DFT results

crystal; case; functional; remark; result
β-phase Si3N4(0001) covered by 6.0 OH and 6.0 NH per nm²; "reaction O-H* + HfCl4 → O-HfCl3* + HCl at a full inhibitor layer of (dimethylamino)trimethylsilane (bound by SiMe3(NMe2) + H* → SiC3H9* + C2H7N; 2.0 per nm²), at a gas pressure of 10 Pa, in a 1.50 nm² simulation cell"; transition-state theory on rev-vdW-DF2//r2SCAN+rVV10; "not checked against measurements; from a constrained structure, not a true saddle; the slab has a lower form; with estimated vibrations"; "Arrhenius activation energy E_a with the adsorbed state as initial state, T = 250 °C 1.29 eV; log10 of the rate constant from the adsorbed state in s⁻¹ at 250 °C -0.9; log10 of the reactive uptake coefficient at 250 °C -16.0"
a-SiO2 (4.1 OH/nm²); "reaction O-H* + HfI4 → O-HfI3* + HI at a full inhibitor layer of (dimethylamino)trimethylsilane (bound by SiMe3(NMe2) + H* → SiC3H9* + C2H7N; 2.8 per nm²), at a gas pressure of 10 Pa, in a 1.45 nm² simulation cell"; transition-state theory on HSE06-D3(BJ)//r2SCAN+rVV10; "not checked against measurements; an unconfirmed saddle; one patch of a glass that a learned potential made; the slab has a lower form; with estimated vibrations"; "Arrhenius activation energy E_a with the adsorbed state as initial state, T = 250 °C 1.73 eV; log10 of the rate constant from the adsorbed state in s⁻¹ at 250 °C -3.7; log10 of the reverse rate constant in s⁻¹ at 250 °C 9.4; log10 of the reactive uptake coefficient at 250 °C -16.1"
amorphous Al2O3 with 7.2 OH per nm²; "reaction [C6H5S]* + Mo(CO)6 → [C6H5S]Mo(CO)5* + CO at a full inhibitor layer of benzenethiol (bound by PhSH + OH* → C6H5S* + H2O; 2.7 per nm²), 1.11 nm² cell, gas at 10 Pa"; transition-state theory on HSE06-D3(BJ)//r2SCAN+rVV10; "not checked against measurements; from a constrained structure, not a true saddle; one patch of a glass that a learned potential made; the slab has a lower form; with estimated vibrations"; "Arrhenius activation energy E_a with the adsorbed state as initial state, T = 250 °C 1.39 eV; log10 of the rate constant from the adsorbed state in s⁻¹ at 250 °C -1.2; log10 of the reverse rate constant in s⁻¹ at 250 °C 5.6; log10 of the reactive uptake coefficient at 250 °C -9.4"
clean (110) facet of W; "reaction MoCl5 → MoCl5* (between the inhibitors) at a full inhibitor layer of iodoethane (bound by EtI → C2H4* + I* + ½ H2; 2.7 per nm²), at a gas pressure of 10 Pa, in a 1.48 nm² simulation cell"; transition-state theory on r2SCAN+rVV10; "not checked against measurements; from a constrained structure, not a true saddle; the adsorbed precursor is ionized, so this holds only at about one per cell; the inhibitors move aside, over an unknown barrier; the top may be a constrained point on the way into the layer; with estimated vibrations"; "Arrhenius activation energy E_a with the adsorbed state as initial state, T = 400 °C 0.11 eV; log10 of the first-order pre-exponential factor for reaction of the adsorbed species in s⁻¹ at 400 °C 12.2; log10 of the rate constant from the adsorbed state in s⁻¹ at 400 °C 11.4; base-10 logarithm of the per-site forward rate in s⁻¹ at 400 °C, assuming no reverse reaction 4.1"
a-HfO2 (6.7 OH/nm²); reaction O-H* + Ru(tmm)(CO)3 → O-Ru(CO)3(tmm·H)* (Ru(tmm)(CO)3 = tricarbonyl(trimethylenemethane)ruthenium), at a gas pressure of 10 Pa, in a 1.19 nm² simulation cell; transition-state theory on ωB97M-V//r2SCAN+rVV10; "r2SCAN+rVV10 missed its lab check on sticking probabilities; one patch of a glass that a learned potential made"; "Arrhenius activation energy E_a with the adsorbed state as initial state, T = 250 °C 1.45 eV; log10 of the rate constant from the adsorbed state in s⁻¹ at 250 °C -2.6; log10 of the reverse rate constant in s⁻¹ at 250 °C 1.4; base-10 logarithm of the per-site forward rate in s⁻¹ at 250 °C, assuming no reverse reaction -7.5"
TiN (100), bare; "reaction MoCl5 → MoCl4* + Cl* at a full inhibitor layer of methanethiol (bound by MeSH → CH3S* + ½ H2; 6.2 per nm²), at a gas pressure of 10 Pa, in a 1.78 nm² simulation cell"; transition-state theory on r2SCAN+rVV10; "not checked against measurements; from a constrained structure, not a true saddle; its electronic state is in doubt; the adsorbed precursor is ionized, so this holds only at about one per cell; the rate leaves out the wait in a deeper state, so may be far too fast; the top may be a constrained point on the way into the layer; with estimated vibrations"; "Arrhenius activation energy E_a with the adsorbed state as initial state, T = 400 °C 0.35 eV; log10 of the first-order pre-exponential factor for reaction of the adsorbed species in s⁻¹ at 400 °C 12.2; log10 of the rate constant from the adsorbed state in s⁻¹ at 400 °C 9.5; base-10 logarithm of the per-site forward rate in s⁻¹ at 400 °C, assuming no reverse reaction 4.1"
clean (0001) facet of Ru; "reaction [C6H5N]H* + Hf(NEtMe)4 → [C6H5N]Hf(NEtMe)3* + HNEtMe (Hf(NEtMe)4 = tetrakis(ethylmethylamido)hafnium) at a full inhibitor layer of aniline (bound by aniline → C6H6N* + ½ H2; 1.9 per nm²), at a gas pressure of 10 Pa, in a 1.57 nm² simulation cell"; transition-state theory on r2SCAN+rVV10; "not checked against measurements; with estimated vibrations"; "Arrhenius activation energy E_a with the adsorbed state as initial state, T = 250 °C 0.37 eV; log10 of the first-order pre-exponential factor for reaction of the adsorbed species in s⁻¹ at 250 °C 9.7; log10 of the rate constant from the adsorbed state in s⁻¹ at 250 °C 6.2; log10 of the reverse rate constant in s⁻¹ at 250 °C 3.8; Arrhenius-form activation energy for release of the gaseous product from the surface at 250 °C 0.74 eV; log10 of the frequency factor for desorption of the gaseous product in s⁻¹ at 250 °C 16.1"
bare Cu(111); "reaction HfCl4 → HfCl3* + Cl* at a full inhibitor layer of pyridine (bound by pyridine → C5H4N* + ½ H2; 4.7 per nm²), 1.48 nm² cell, gas at 10 Pa"; transition-state theory on optB88-vdW//r2SCAN+rVV10; "not checked against measurements; the inhibitors move aside, over an unknown barrier; with estimated vibrations"; "Arrhenius activation energy E_a with the adsorbed state as initial state, T = 250 °C 1.15 eV; log10 of the rate constant from the adsorbed state in s⁻¹ at 250 °C 1.7; log10 of the reverse rate constant in s⁻¹ at 250 °C 11.0; base-10 logarithm of the per-site forward rate in s⁻¹ at 250 °C, assuming no reverse reaction -7.0"